DFT results

We ran r2SCAN+rVV10 on monoclinic Co1 Fe2 Pt3 (P2/m, #10) and found that its ΔEf is -0.28 eV per atom.
We ran GGA-PBEsol on rhombohedral Al1 C1 Hf2 (R3m, #160) and found that its V/N is 16.3 Å^3/atom.
We ran HISS+SOC on tetragonal Cr1 Ta2 Ti1 (P4/mmm, #123) and found that its V/N is 16.2 Å^3/atom.
We ran DFT-LDA on cubic Li1 Nb1 Os1 Si1 (F-43m, #216) and found that its K0 is 217 GPa.
When cubic Lu3 Mg1 O1 (Pm-3m, #221) is calculated with MACE-MPA-0 (machine-learned potential), the lowest q = 0 optical phonon frequency ν_opt (minus sign if imaginary) is 80.85 cm-1.
When WNi (P4/mmm) is calculated with r²SCAN, the mass per unit volume is 15.34 g cm⁻³, the average nearest-neighbor distance ⟨dNN⟩ is 2.643 Å, the a-axis lattice constant is 2.657 Å, the c is 3.718 Å and the average distance from the Ni site to its 12 nearest neighbors is 2.648 Å.
We ran PET-OMat-S (machine-learned potential) on rhombohedral ordered RuGe0.25Si0.75 (R3, #146) and found that its K0 is 187 GPa.
We ran DFT-LDA on tetragonal Pt1 Ru1 (P4/mmm, #123) and found that its D(E) averaged from about 0.2 eV below to about 0.2 eV above EF is 1.294 states/eV per atom and its mean Fermi velocity ⟨vF⟩ is 4.996 10⁵ m/s.
We ran HSE12s+SOC on monoclinic B1 In2 Ir2 (C2/m, #12) and found that its calculated bandgap is 0.00 eV.
We ran DFT-LDA on YCuTe2 (P3m1) and found that its lowest q = 0 optical phonon frequency ν_opt (minus sign if imaginary) is 72.62 cm-1.
We ran HSE on trigonal Co2 P2 Sr1 (P3_221, #154) (on the lattice of SrIr2P2) and found that its calculated bandgap is 0.63 eV.
We ran DFT-LDA on Ga2NSb (Pmc21) (at 8 GPa) and found that its D(E) averaged from about 0.2 eV below to about 0.2 eV above EF is 0.210 states/eV per atom.
We ran r2SCAN+rVV10 on ilmenite-type ZnTiO3 (R-3) and found that its V/N is 10.2 Å^3/atom.
We ran HSE on YRh2B2C (I4/mmm) and found that its calculated bandgap is 0.00 eV.
We ran GGA-PBEsol on YScAg2 (P4/mmm) (on the lattice of YScCu2) and found that its basal-plane ρλ is 9.763 10⁻¹⁶ Ω m² and its ρ0 × λ (∥ c) is 13.13 10⁻¹⁶ Ω m².
We ran GGA-PBEsol on tetragonal B1 Ga2 Ru2 Y1 (P4/mmm, #123) and found that its V/N is 15.3 Å^3/atom.